Computed values

According to transition-state theory on HSE06-D3(BJ)//r²SCAN+rVV10, tris(cyclopentadienyl)lanthanum adsorbed on a full inhibitor layer of aniline (bound by aniline + OH* → C6H6N* + H2O; 4.2 per nm²) on amorphous HfO2 with 6.7×10¹⁴ OH/cm² (1.19 nm² supercell) (remark: not checked against measurements; one patch of a glass that a learned potential made; with estimated vibrations) has an activation energy for molecular desorption from the Arrhenius equation at 250 °C of 0.82 eV, a log10 of the first-order rate constant for molecular desorption in s⁻¹ at 150 °C of 7.8, a log10 of the first-order rate constant for molecular desorption in s⁻¹ at 250 °C of 9.7 and a log10 of the first-order rate constant for molecular desorption in s⁻¹ at 350 °C of 10.9.